Simulation summary

Ra2IrNiO6 [Fm-3m], Cu substituting for Ni, 1 in 4 | r2SCAN+rVV10 (remark: doubtful: the cell's symmetry or starting geometry may have kept it from a lower structure) | energy of substitution: 1.26 eV
triclinic Cl2 N3 S2 V1 [No. 2], P replacing N (next to 1 S and 1 V), dopant: P, 16.7% | rVV10 (remark: doubtful: the moment doesn't fit the electron count, so bands are partly filled on this k-mesh) | net spin magnetisation per cell: 1.2 μ_B | largest single-site spin moment (m_max): 0.566 μ_B
monoclinic Ag2 Al2 S3 Te1 [No. 5] | r²SCAN | me*: 0.23 m_0
trigonal Hf1 S4 V1 [No. 164], Bi replacing Hf, 1 of 6 replaced | HSE06+D3(BJ) | DOS within ~0.4 eV of EF: 0.110 states/eV per atom | degree of spin polarisation around EF: 33.49 % | net spin magnetisation per cell: 5.92 μ_B | largest single-site spin moment (m_max): 1.189 μ_B
monoclinic Co2 Pt1 [No. 12], (100) slab, slab thickness = 11.6 Å | PBEsol | ⟨dNN⟩: 2.492 Å | geometric slab thickness excluding atomic radii: 10.15 Å | shortest nearest-neighbor distance: 2.434 Å
HfZrCN [P3m1] | PBEsol | elastic stiffness coefficient c33: 526.2 GPa | elastic stiffness coefficient c44: 120.7 GPa | νH: 0.248 | longitudinal acoustic velocity (polycrystalline average): 6.647 km s⁻¹ | transverse elastic wave velocity in the polycrystal: 3.847 km s⁻¹ | θD from elastic constants: 554.4 K
monoclinic Mg11 Ni1 Sr1 [No. 12], neutral Mg vacancy (next to 12 Mg, 1 Ni and 1 Sr), 52-atom host supercell | LDA | DOS within ~0.4 eV of EF: 0.554 states/eV per atom
cubic Cu2 Zn1 Zr1 [No. 225] | PET-MAD-S 1.6 (machine-learned potential) | heat of formation: -0.25 eV/atom
rhombohedral S3 Ti2 [No. 148], Ru replacing Ti (site 2 of 3), 1 of 12 replaced | r2SCAN+rVV10 | DOS within ~0.4 eV of EF: 0.565 states/eV per atom
Zn2SiO4-II, Rh replacing Si, 1 of 6 replaced | HSE06 | calculated widest DOS gap near the Fermi level EF: 2.426 eV | calculated highest occupied to lowest unoccupied eigenvalue gap: 2.426 eV | net spin magnetisation per cell: 1 μ_B | largest single-site spin moment (m_max): 0.532 μ_B [lab value: undoped Zn2SiO4 (willemite, R-3): band gap = 5.4 eV]
Cs2CuMnCl6 [I4/mmm], (100) surface, 10.8 Å film | HSE06 | largest single-site spin moment (m_max): 4.462 μ_B
hexagonal P1 Rb1 Zn1 [No. 194], (11-20) slab, slab thickness = 8.1 Å | PET-OMat-S (machine-learned potential) | surface energy: 0.35 J/m^2
trigonal Ba1 Bi2 O6 [No. 162], (11-20) slab, slab thickness = 8.4 Å | PBEsol | electron affinity: 5.95 eV
cubic Ag1 Ba3 Sr1 [No. 221] | LDA | DOS within ~0.4 eV of EF: 1.247 states/eV per atom
monoclinic Cu1 Sr2 [No. 12], (010) slab, slab thickness = 6.4 Å | HSE06 | calculated bandgap: 0.00 eV
Al2PAs [R3], Zn substituting for Al (site 3 of 4), 1 in 16 | r²SCAN | energy of substitution: 1.11 eV
Zn3Al2Sn3N8 [P-4], Ga substituting for Al (site 2 of 2), 1 in 4 | MACE-MPA-0 (machine-learned potential) | energy of substitution: 1.82 eV
orthorhombic C1 Fe2 P1 Sc1 [No. 63] | HSE06 | DOS within ~0.4 eV of EF: 0.311 states/eV per atom
Sr4HgPb2 [R-3m], Sc substituting for Sr (7-fold site), 1 in 16 | PBEsol | energy of substitution: 1.14 eV
tetragonal Fe1 Ni3 Pt4 [No. 139], (100) slab, slab thickness = 9.5 Å | r²SCAN | DOS within ~0.2 eV of EF: 0.885 states/eV per atom | degree of spin polarisation around EF: -59.58 % | largest single-site spin moment (m_max): 3.540 μ_B
tetragonal C1 Fe1 La1 N1 [No. 129] | PET-OMat-S (machine-learned potential) | B0: 168 GPa
tetragonal Ru1 Sb2 Sr1 [No. 129], (100) slab, slab thickness = 6.5 Å | r2SCAN+D3(BJ)-ATM (remark: doubtful) | DOS within ~0.2 eV of EF: 0.576 states/eV per atom
P1 S4 Sc1, Ti replacing Sc in a sheet, 1 of 6 replaced | r2SCAN+rVV10 | electron affinity: 4.63 eV
tetragonal Mn1 Pt6 Y1 [No. 123], Ag replacing Pt (next to 4 Mn and 8 Pt), 1 of 24 replaced | r²SCAN | energy of substitution: 0.64 eV
monoclinic Hf5 N2 Zr2 [No. 12], (010) slab, slab thickness = 6.6 Å | r2SCAN+SOC | vacuum work function: 3.46 eV
β-NaFeO2-type LiInS2, (100) slab, slab thickness = 3.4 Å | PBEsol | surface energy: 0.42 J/m^2
orthorhombic Hf2 Mo1 N2 Ti1 [No. 38], (010) slab, slab thickness = 11.2 Å | HISS | DOS within ~0.2 eV of EF: 0.373 states/eV per atom
TiNb2Si2 [P4/mbm], In substituting for Si, 1 in 12 | r²SCAN | cell parameter a: 6.724 Å | unit-cell edge length c: 3.509 Å | average distance from the dopant site to its 9 nearest neighbors: 2.720 Å | relative change in volume per atom: 2.149 %
tetragonal ordered Zr0.5Ti0.5Pd7 [No. 123], neutral Pd vacancy (site 5 of 5), 32-atom host supercell | r²SCAN | DOS within ~0.4 eV of EF: 0.850 states/eV per atom
monoclinic ordered AlP0.6As0.4 [No. 8] | PET-OMat-S (machine-learned potential) | volume: 21.9 Å³ per atom
tetragonal Nb1 Pd1 [No. 123] | r2SCAN+rVV10 | DOS within ~0.2 eV of EF: 0.797 states/eV per atom | Fermi velocity averaged over the Fermi surface: 5.158 10⁵ m/s
rhombohedral Au1 Cu2 Sn3 [No. 148], (11-20) slab, slab thickness = 10.9 Å | r²SCAN | DOS within ~0.2 eV of EF: 0.380 states/eV per atom